Ti6Ni2N (space group C2/m), (100) surface, 15.1 Å film by PET-OMat-S (machine-learned potential) => specific surface energy 2.18 J m-2
CdSn4Te5 (space group I4/mmm), neutral Cd-on-Te antisite (next to 4 Cd and 2 Sn), 50-atom cell, from the pure elements by MS-B86bl (remark: doubtful: it includes the strain energy of another functional's geometry) => energy of formation 1.55 eV
TiIrCoSi (space group F-43m), (110) surface, 8.3 Å film by HSE12s (remark: not the ground state; doubtful) => magnetization M 0.04 μB/atom
Ti2Ni2Ga (space group P4/mbm), (100) surface, 10.0 Å film by MACE-MPA-0 (machine-learned potential) => specific surface energy 1.97 J m-2
rock salt SnTe, (11-20) facet, film thickness 4.4 Å by r²SCAN => valence band maximum below the vacuum level 4.52 eV
Sr2Cu3ZnSn4 intermetallic (space group No. 115), neutral Zn antisite on the Sn site (site 3 of 3), 30 atoms per supercell by HSE => DOS within ~0.4 eV of E_F 0.321 states/eV per atom
Au3F8 (space group P21/c), O substituting for F (site 1 of 4), 6.25% O by HSE06+D3(BJ) => DOS within ~0.4 eV of E_F 0.128 states/eV per atom
trirutile Cr2WO6, (100) facet, film thickness 4.6 Å by GGA-PBEsol (remark: not the ground state) => calculated band gap E_g 0.00 eV
NiBiAsO5 (space group No. 2), neutral Ni antisite on the As site, 32-atom supercell, referenced to the pure elements by r²SCAN => energy of formation 4.29 eV
PdAgSn2 intermetallic (space group No. 164) by MACE-MPA-0 (machine-learned potential) => Hill-averaged shear modulus G_H 15.60 GPa, polycrystalline Young's modulus (Hill) 43.23 GPa, elastic stiffness c11 77.15 GPa, elastic stiffness c12 62.02 GPa, elastic stiffness c13 42.64 GPa, elastic stiffness c33 120.9 GPa
Pt3Ni4 (space group R-3m) by GGA-PBEsol => magnetization M 0.43 μB/atom
Ba2Pb (space group Pnma), (001) surface, 15.9 Å film by SG4 (remark: doubtful: it includes the strain energy of another functional's geometry) => specific surface energy 0.70 J m-2